| crystal | space group | method | density of states within about 0.2 eV of the Fermi energy [states/eV per atom] |
|---|---|---|---|
| tetragonal CaGe<sub>2</sub>Al<sub>2</sub> | P4/nmm | HSE06 hybrid DFT | 0.280 |
| trigonal CuAu<sub>2</sub>AgIn | P3m1 | DFT-LDA | 0.299 |
| orthorhombic W<sub>2</sub>PtAg | Amm2 | vdW-DF3-opt2 | 0.837 |
| orthorhombic Ca<sub>2</sub>CuNiIn<sub>4</sub> | Amm2 | v2-sregTM | 0.398 |